Computed values

[ωB97M-V/SMD//B3LYP-D4] aqueous-phase scission of the tantalum–oxygen bond in TaO(OH)2-OTaO(OH)2 (a molecular model for Ta2O5) by H2O2 (whose oxygen–oxygen bond stays intact), 1 M etchant, 3 more waters treated explicitly, bond from the metal to the incoming group forms first (remark: this method missed its lab check; includes the metal's uptake of water; the metal may hold too few waters; forms with a further bridge, which can be much lower, were left out): electronic energy of the third intermediate relative to the separated reactants (with the bond whole and a new group other than water on the metal) = -173.8 kJ/mol, electronic energy of the fourth transition state relative to the separated reactants (2 H transfers) = -112.3 kJ/mol, electronic energy of the fourth intermediate relative to the separated reactants (with the bond whole and a new group other than water on the metal) = -172.3 kJ/mol, electronic energy of the 5th TS (Ta-O bond breaks) minus the sum of the electronic energies of the isolated reactants = -105.7 kJ mol⁻¹, relative electronic energy of the product complex (separated reactants set to zero) = -128.3 kJ mol⁻¹
[ωB97M-V/SMD//B3LYP-D4] aqueous cleavage of the Si-N bond of Si(NH2)2F-NHSiH3 (a cluster model of silicon nitride) by NH2OH (by its O), associative attack at 1 molar etchant, with 3 more water molecules included explicitly (remark: this method missed its lab check): third-intermediate (adduct) electronic energy relative to the reactants at infinite separation = -98.6 kJ mol⁻¹, ΔE_el(TS4, H transfer) vs. separated reactants = -55.6 kJ mol⁻¹, E(adduct INT4) − E(separated reactants) = -60.2 kJ mol⁻¹, electronic energy of the fifth transition state relative to the separated reactants (Si-O forms) = -30.9 kJ/mol, electronic energy of INT5 (adduct) relative to the isolated reactants = -110.2 kJ mol⁻¹, electronic energy of the sixth transition state relative to the separated reactants (H transfer) = -62.5 kJ/mol
[ωB97M-V/SMD//B3LYP-D4] aqueous Si-O scission with HF as the etching species (SiF3-OSi(OH)2F cluster for SiO2), associative attack at 1 molar etchant, with 3 more water molecules included explicitly (remark: this method missed its lab check): third-intermediate (adduct) electronic energy relative to the reactants at infinite separation = -76.7 kJ mol⁻¹, relative electronic energy of TS4 (Si–O bond breaking, separated reactants set to zero) = -58.7 kJ mol⁻¹, relative electronic energy of the product complex (separated reactants set to zero) = -68.6 kJ mol⁻¹
[ωB97M-V/SMD//B3LYP-D4] Si–O bond scission by water in the aqueous phase for silicon oxynitride modeled as the Si(NH2)2(OH)-OSiH3 cluster, pure water, 3 explicit water molecules added, via the associative pathway (remark: this method missed its lab check): third-intermediate (adduct) electronic energy relative to the reactants at infinite separation = -102.3 kJ mol⁻¹, relative electronic energy of TS4 (Si–O bond breaking, separated reactants set to zero) = -37.6 kJ mol⁻¹, relative electronic energy of the product complex (separated reactants set to zero) = -88.0 kJ mol⁻¹
[ωB97M-V/SMD//B3LYP-D4] the aqueous cleavage of the Si-Ge bond of SiF3-GeH3 (a cluster model of SiGe) by HF2⁻, 3 further explicit waters, etchant at 1 mol/L, associative path (remark: this method missed its lab check): electronic energy of the third intermediate relative to the separated reactants (with the bond broken and a new group on the center) = -62.6 kJ/mol, electronic energy of the fourth transition state relative to the separated reactants (2 H transfers) = -54.1 kJ/mol
[ωB97M-V/SMD//B3LYP-D4] the aqueous cleavage of the Si-N bond of Si(NH2)2F-NHSiH3 (a cluster model of silicon nitride) by acid hydrolysis with H3O⁺, 3 further explicit waters, etchant at 1 mol/L, associative path (remark: this method missed its lab check): third-intermediate (adduct) electronic energy relative to the reactants at infinite separation = -152.7 kJ mol⁻¹, electronic energy of the fourth transition state relative to the separated reactants (Si-O forms) = -124.5 kJ/mol, E(adduct INT4) − E(separated reactants) = -142.9 kJ mol⁻¹, electronic energy of the fifth transition state relative to the separated reactants (3 H transfers) = -117.0 kJ/mol, electronic energy of INT5 (adduct) relative to the isolated reactants = -189.5 kJ mol⁻¹, electronic energy of the sixth transition state relative to the separated reactants (Si-N breaks) = -156.1 kJ/mol
[ωB97M-V/SMD//B3LYP-D4] aqueous cleavage of the Si-O bond of SiF3-OAs(OH)2 (a cluster model of arsenic-doped oxide) by water, pure water, 3 explicit water molecules added, via the associative pathway (remark: this method missed its lab check): third-intermediate (adduct) electronic energy relative to the reactants at infinite separation = -38.3 kJ mol⁻¹, relative electronic energy of TS4 (Si–O bond breaking, separated reactants set to zero) = -24.9 kJ mol⁻¹, relative electronic energy of the product complex (separated reactants set to zero) = -56.7 kJ mol⁻¹
[ωB97M-V/SMD//B3LYP-D4] aqueous cleavage of the Si-O bond of SiF3-OSi(CH3)3 (a cluster model of a silylated oxide or low-k film) by water (helped by H3PO4), associative attack at 1 molar etchant, with 3 more water molecules included explicitly (remark: this method missed its lab check): third-intermediate (adduct) electronic energy relative to the reactants at infinite separation = -32.9 kJ mol⁻¹, relative electronic energy of TS4 (Si–O bond breaking, separated reactants set to zero) = -18.7 kJ mol⁻¹, relative electronic energy of the product complex (separated reactants set to zero) = -27.2 kJ mol⁻¹
[ωB97M-V/SMD//B3LYP-D4] hydrolytic Si–N scission mediated by aqueous H3PO4 in a Si(NH2)3-NHSiF3 cluster representing silicon nitride, associative attack at 1 molar etchant, with 3 more water molecules included explicitly (remark: this method missed its lab check): third-intermediate (adduct) electronic energy relative to the reactants at infinite separation = -134.8 kJ mol⁻¹, ΔE_el(TS4, H transfer) vs. separated reactants = -85.0 kJ mol⁻¹, E(adduct INT4) − E(separated reactants) = -86.1 kJ mol⁻¹, electronic energy of the fifth transition state relative to the separated reactants (H transfer) = -79.1 kJ/mol, electronic energy of INT5 (adduct) relative to the isolated reactants = -91.5 kJ mol⁻¹, electronic energy of the sixth transition state relative to the separated reactants (Si-N breaks) = -74.1 kJ/mol
[ωB97M-V/SMD//B3LYP-D4] the aqueous cleavage of the Si-O bond of Si(CH3)(OH)2-OSi(OH)3 (a cluster model of a low-k organosilicate) by HF with H3O⁺, 3 further explicit waters, etchant at 1 mol/L, its parts already together, associative path (remark: this method missed its lab check): third-intermediate (adduct) electronic energy relative to the reactants at infinite separation = -38.2 kJ mol⁻¹, relative electronic energy of TS4 (Si–O bond breaking, separated reactants set to zero) = -38.3 kJ mol⁻¹, relative electronic energy of the product complex (separated reactants set to zero) = -74.9 kJ mol⁻¹
[ωB97M-V/SMD//B3LYP-D4] the aqueous cleavage of the Si-N bond of SiF3-N(SiH3)2 (a cluster model of silicon nitride) by two HF, 3 further explicit waters, etchant at 1 mol/L, its parts already together, associative path (remark: this method missed its lab check): third-intermediate (adduct) electronic energy relative to the reactants at infinite separation = -100.8 kJ mol⁻¹, electronic energy of the fourth transition state relative to the separated reactants (Si-N breaks and 2 H transfers) = -67.6 kJ/mol, relative electronic energy of the product complex (separated reactants set to zero) = -142.2 kJ mol⁻¹
[ωB97M-V/SMD//B3LYP-D4] the aqueous cleavage of the Si-N bond of Si(NH2)3-NHSi(NH2)3 (a cluster model of silicon nitride) by HF, 3 further explicit waters, etchant at 1 mol/L, associative path (remark: this method missed its lab check): third-intermediate (adduct) electronic energy relative to the reactants at infinite separation = -94.8 kJ mol⁻¹, relative electronic energy of TS4 (Si–N bond breaking, separated reactants set to zero) = -82.4 kJ mol⁻¹, relative electronic energy of the product complex (separated reactants set to zero) = -153.2 kJ mol⁻¹
[ωB97M-V/SMD//B3LYP-D4] hydrolytic Si–N scission mediated by aqueous H2SO4 in a SiF3-NHSiH3 cluster representing silicon nitride, associative reaction path, 1 M etchant as a preformed complex, 3 added explicit waters (remark: this method missed its lab check): third-intermediate (adduct) electronic energy relative to the reactants at infinite separation = -112.0 kJ mol⁻¹, electronic energy of the fourth transition state relative to the separated reactants (2 H transfers) = -80.1 kJ/mol, E(adduct INT4) − E(separated reactants) = -84.1 kJ mol⁻¹, electronic energy of the fifth transition state relative to the separated reactants (Si-O breaks and H transfer) = -60.1 kJ/mol, electronic energy of INT5 (adduct) relative to the isolated reactants = -83.4 kJ mol⁻¹, relative electronic energy of the product complex (separated reactants set to zero) = -111.9 kJ mol⁻¹
[ωB97M-V/SMD//B3LYP-D4] In-As bond breaking by H2O, with assistance from NH3, in the water-solvated In(OH)2(H2O)-AsH2 cluster model of InAs, 1 M etchant, 3 more waters treated explicitly, bond from the metal to the incoming group forms first (remark: this method missed its lab check; includes the metal's uptake of water; the metal may hold too few waters): electronic energy of the third intermediate relative to the separated reactants (with the bond whole and no new group other than water on the metal) = -19.0 kJ/mol, relative electronic energy of TS4 (In–As bond breaking, separated reactants set to zero) = -19.1 kJ mol⁻¹, relative electronic energy of the product complex (separated reactants set to zero) = -19.6 kJ mol⁻¹
[ωB97M-V/SMD//B3LYP-D4] Si–N bond-breaking reaction between HF and Si(NH2)2F-NHSiH3 (silicon nitride in the cluster approximation) under aqueous conditions, associative attack at 1 molar etchant, with 2 more water molecules included explicitly (remark: this method missed its lab check): third-intermediate (adduct) electronic energy relative to the reactants at infinite separation = -112.9 kJ mol⁻¹, ΔE_el(TS4, H transfer) vs. separated reactants = -106.7 kJ mol⁻¹, E(adduct INT4) − E(separated reactants) = -127.7 kJ mol⁻¹, relative electronic energy of the product complex (separated reactants set to zero) = -188.1 kJ mol⁻¹
[ωB97M-V/SMD//B3LYP-D4] aqueous cleavage of the Si-N bond of Si(NH2)2(OH)-NHSiH3 (a cluster model of silicon nitride) by H2O2 (keeping its O-O bond), associative attack at 1 molar etchant, with 3 more water molecules included explicitly (remark: this method missed its lab check): third-intermediate (adduct) electronic energy relative to the reactants at infinite separation = -40.2 kJ mol⁻¹, relative electronic energy of TS4 (Si–N bond breaking, separated reactants set to zero) = -29.2 kJ mol⁻¹, relative electronic energy of the product complex (separated reactants set to zero) = -105.1 kJ mol⁻¹
[ωB97M-V/SMD//B3LYP-D4] cleavage of the Ge–O bond by aqueous F⁻ in the GeCl(OH)2-OGeH3 cluster model of GeO2, associative attack at 1 molar etchant, with 3 more water molecules included explicitly (remark: this method missed its lab check): third-intermediate (adduct) electronic energy relative to the reactants at infinite separation = -64.1 kJ mol⁻¹, relative electronic energy of TS4 (Ge–O bond breaking, separated reactants set to zero) = -52.3 kJ mol⁻¹, relative electronic energy of the product complex (separated reactants set to zero) = -86.9 kJ mol⁻¹
[ωB97M-V/SMD//B3LYP-D4] reaction of the silicon oxynitride model cluster Si(OSiH3)2(NH2)-NHSiH3 with HF and H3O⁺ in water to break the Si–N bond, associative reaction path, 1 M etchant as a preformed complex, 3 added explicit waters (remark: this method missed its lab check): third-intermediate (adduct) electronic energy relative to the reactants at infinite separation = -166.7 kJ mol⁻¹, relative electronic energy of TS4 (Si–N bond breaking, separated reactants set to zero) = -119.9 kJ mol⁻¹, relative electronic energy of the product complex (separated reactants set to zero) = -188.2 kJ mol⁻¹
[ωB97M-V/SMD//B3LYP-D4] cleavage of the Sn–O bond by aqueous HF2⁻ in the Sn(OH)3-OSn(OH)3 cluster model of SnO2, 1 further explicit water, etchant at 1 mol/L, a path on which the metal first binds the new group (remark: this method missed its lab check; includes the metal's uptake of water; the metal may hold too few waters; with so few waters the separated reactants lie too high, so the etchant seems too reactive; forms with a further bridge, which can be much lower, were left out): electronic energy of the third intermediate relative to the separated reactants (with the bond whole and a new group other than water on the metal) = -203.2 kJ/mol, relative electronic energy of TS4 (Sn–O bond breaking, separated reactants set to zero) = -156.2 kJ mol⁻¹, relative electronic energy of the product complex (separated reactants set to zero) = -162.3 kJ mol⁻¹
[ωB97M-V/SMD//B3LYP-D4] acid attack by aqueous H3O⁺ on the silicon nitride model cluster Si(NH2)3-NHSiH3 with hydrolysis of its Si–N bond, associative attack at 1 molar etchant, with 3 more water molecules included explicitly (remark: this method missed its lab check): third-intermediate (adduct) electronic energy relative to the reactants at infinite separation = -116.6 kJ mol⁻¹, electronic energy of the fourth transition state relative to the separated reactants (3 H transfers) = -97.8 kJ/mol, E(adduct INT4) − E(separated reactants) = -188.3 kJ mol⁻¹, electronic energy of the fifth transition state relative to the separated reactants (H transfer) = -145.8 kJ/mol, electronic energy of INT5 (adduct) relative to the isolated reactants = -146.9 kJ mol⁻¹, electronic energy of the sixth transition state relative to the separated reactants (H transfer) = -138.3 kJ/mol
[ωB97M-V/SMD//B3LYP-D4] Si-O bond breaking by H2O, with assistance from NH3, in the water-solvated SiF3-OSi(OH)3 cluster model of SiO2, associative attack at 1 molar etchant, with 3 more water molecules included explicitly (remark: this method missed its lab check): third-intermediate (adduct) electronic energy relative to the reactants at infinite separation = -115.6 kJ mol⁻¹, electronic energy of the fourth transition state relative to the separated reactants (3 H transfers) = -70.5 kJ/mol, E(adduct INT4) − E(separated reactants) = -84.9 kJ mol⁻¹, electronic energy of the 5th TS (Si-O bond breaks) minus the sum of the electronic energies of the isolated reactants = -80.8 kJ mol⁻¹, relative electronic energy of the product complex (separated reactants set to zero) = -126.1 kJ mol⁻¹
[ωB97M-V/SMD//B3LYP-D4] the aqueous cleavage of the Ge-O bond of Ge(OH)2F-OSiH3 (a cluster model of SiGe's oxide) by HF, 3 further explicit waters, etchant at 1 mol/L, associative path (remark: this method missed its lab check): third-intermediate (adduct) electronic energy relative to the reactants at infinite separation = -44.8 kJ mol⁻¹, ΔE_el(TS4, H transfer) vs. separated reactants = -43.5 kJ mol⁻¹, E(adduct INT4) − E(separated reactants) = -51.7 kJ mol⁻¹, electronic energy of the 5th TS (Ge-O bond breaks) minus the sum of the electronic energies of the isolated reactants = -42.1 kJ mol⁻¹, relative electronic energy of the product complex (separated reactants set to zero) = -60.9 kJ mol⁻¹
[ωB97M-V/SMD//B3LYP-D4] H3O⁺-mediated Si–O bond hydrolysis in Si(OH)F2–OSiH3 (SiO2 cluster model) in aqueous solution, associative attack at 1 molar etchant, with 3 more water molecules included explicitly (remark: this method missed its lab check; probably too high, as the hydronium must stay beside the bond): third-intermediate (adduct) electronic energy relative to the reactants at infinite separation = -8.0 kJ mol⁻¹, electronic energy of the fourth transition state relative to the separated reactants (Si-O breaks and H transfer) = 2.5 kJ/mol, relative electronic energy of the product complex (separated reactants set to zero) = -13.8 kJ mol⁻¹